Calculated properties

TiNbC2 in R-3m, N substituting for C, 1 in 14 by PBE => density of states within about 0.4 eV of the Fermi level 0.330 states/eV per atom
triclinic Al1 Ga2 Ge1 Li2 in P1, zinc replacing gallium (site 3 of 4), 1 in 8 by PBEsol => density of states within about 0.4 eV of the Fermi level 0.296 states/eV per atom
trigonal Ga1 In2 Sb3 in P3m1, lead replacing indium (site 1 of 2), 1 in 8 by r2SCAN => density of states within about 0.4 eV of the Fermi level 0.120 states/eV per atom
tetragonal O6 Ru1 Sn1 Sr2 in I4/m by PBEsol => density of states within about 0.4 eV of the Fermi level 0.361 states/eV per atom, spin polarisation near the Fermi level -81.87 %, largest spin moment on one atom 1.050 μB
TaNbN2 in Imm2, B substituting for N (next to 4 Nb and 2 Ta), 25% B by PBE => density of states within about 0.4 eV of the Fermi level 0.556 states/eV per atom
CoNiGeSi in Pmn21, neutral Si-on-Ni antisite, 32-atom cell by r2SCAN => density of states within about 0.4 eV of the Fermi level 0.332 states/eV per atom
rhombohedral C1 N3 Zr4 in R-3m, scandium replacing zirconium (next to 3 C and 3 N), 1 in 16 by PBE => density of states within about 0.4 eV of the Fermi level 0.268 states/eV per atom
Li4Ag2InBi in R3m, neutral Li-on-Ag antisite (next to 1 Bi, 3 In and 10 Li), 32-atom cell by PBEsol => density of states within about 0.4 eV of the Fermi level 0.262 states/eV per atom